Simulation summary

Crystal & Method & Remark & E$_{th}$ (thermochemical, 0 K) [eV] \\
\hline
H⁻ + TaF$_{3}$⁺ ion-pair channel of gas-phase TaHF$_{3}$ under electron impact & PBE0-D3(BJ)//ωB97X-D3(BJ) & not checked against measurements & 10.14 \\
gas-phase dissociative ionization e⁻ + SiH2(OMe)2 → SiH2(OMe)⁺ + OCH3 + 2 e⁻ & ωB97M-V//ωB97X-D3(BJ) & not checked against measurements & 11.92 \\